DFT results

## Sr2ScTiO6 (C2/m)
r²SCAN results
3d-projected electron count per Sc site in the occupied bands: 1.3
scandium 3d band centre (filled states only, Fermi level at zero): -2.45 eV
3d-projected electron count per Ti site in the occupied bands: 2.0
titanium 3d band centre (filled states only, Fermi level at zero): -2.96 eV
2p-projected electron count per O site in the occupied bands: 5.0
oxygen 2p band centre (filled states only, Fermi level at zero): -1.84 eV

## Tl2Ra3O6 (I4/mmm)
r²SCAN results
6s-projected electron count per Tl site in the occupied bands: 0.8
thallium 6s band centre (filled states only, Fermi level at zero): -5.66 eV
6p-projected electron count per Tl site in the occupied bands: 0.9
thallium 6p band centre (filled states only, Fermi level at zero): -3.36 eV
2p-projected electron count per O site in the occupied bands: 5.2
oxygen 2p band centre (filled states only, Fermi level at zero): -1.74 eV

## Ba3U2SnS9 (P-3m1)
r²SCAN+rVV10 results
5p-projected electron count per Ba site in the occupied bands: 6.0
occupied Ba 5p band center relative to the valence band maximum: -14.19 eV
6d-projected electron count per U site in the occupied bands: 2.8
5f-projected electron count per U site in the occupied bands: 2.9
occupied U 5f band center relative to the valence band maximum: -1.49 eV
5s-projected electron count per Sn site in the occupied bands: 1.4

## Cu2SiO3 (Imm2)
r²SCAN results
3d-projected electron count per Cu site in the occupied bands: 9.7
occupied Cu 3d band center relative to the valence band maximum: -1.42 eV
3p-projected electron count per Si site in the occupied bands: 0.9
occupied Si 3p band center relative to the valence band maximum: -7.23 eV
2p-projected electron count per O site in the occupied bands: 5.2
occupied O 2p band center relative to the valence band maximum: -5.75 eV

## CsCuCo2Cl6 (C2/c)
r²SCAN+U+rVV10 results
5p-projected electron count per Cs site in the occupied bands: 6.0
occupied Cs 5p band center relative to the valence band maximum: -8.00 eV
3d-projected electron count per Cu site in the occupied bands: 9.8
occupied Cu 3d band center relative to the valence band maximum: -0.73 eV
3d-projected electron count per Co site in the occupied bands: 7.2
occupied Co 3d band center relative to the valence band maximum: -4.69 eV

## ScNi2Ge (Cmcm)
r²SCAN results
3d-projected electron count per Sc site in the occupied bands: 1.9
scandium 3d band centre (filled states only, Fermi level at zero): -2.16 eV
3d-projected electron count per Ni site in the occupied bands: 8.9
nickel 3d band centre (filled states only, Fermi level at zero): -2.02 eV
4s-projected electron count per Ge site in the occupied bands: 1.5
germanium 4s band centre (filled states only, Fermi level at zero): -9.53 eV

## Rb2TeSe (Pnma)
r²SCAN+rVV10 results
4p-projected electron count per Se site in the occupied bands: 4.9
occupied Se 4p band center relative to the valence band maximum: -1.73 eV

## Tl3Mg2UTe6 (C2/m)
r²SCAN+rVV10 results
5s-projected electron count per Te site in the occupied bands: 1.7
occupied Te 5s band center relative to the valence band maximum: -10.40 eV
5p-projected electron count per Te site in the occupied bands: 4.6
occupied Te 5p band center relative to the valence band maximum: -1.86 eV

## CdGaAlTeS3 (P1)
r²SCAN+rVV10 results
4d-projected electron count per Cd site in the occupied bands: 10
occupied Cd 4d band center relative to the valence band maximum: -7.88 eV
4s-projected electron count per Ga site in the occupied bands: 1.0
occupied Ga 4s band center relative to the valence band maximum: -7.35 eV
4p-projected electron count per Ga site in the occupied bands: 1.8
3p-projected electron count per Al site in the occupied bands: 1.7

## Sc5Ru6Si (Immm)
r²SCAN results
3d-projected electron count per Sc site in the occupied bands: 1.8
scandium 3d band centre (filled states only, Fermi level at zero): -1.94 eV
4d-projected electron count per Ru site in the occupied bands: 7.6
ruthenium 4d band centre (filled states only, Fermi level at zero): -1.81 eV
3p-projected electron count per Si site in the occupied bands: 2.7
silicon 3p band centre (filled states only, Fermi level at zero): -3.80 eV

## Ca3Al5 (Cmcm)
r²SCAN results
3p-projected electron count per Al site in the occupied bands: 2.7
aluminum 3p band centre (filled states only, Fermi level at zero): -2.32 eV

## YRu4Sn6 (I-42m)
r²SCAN results
4d-projected electron count per Y site in the occupied bands: 1.9
yttrium 4d band centre (filled states only, Fermi level at zero): -2.18 eV
4d-projected electron count per Ru site in the occupied bands: 7.6
ruthenium 4d band centre (filled states only, Fermi level at zero): -1.89 eV
5s-projected electron count per Sn site in the occupied bands: 1.4
tin 5s band centre (filled states only, Fermi level at zero): -7.22 eV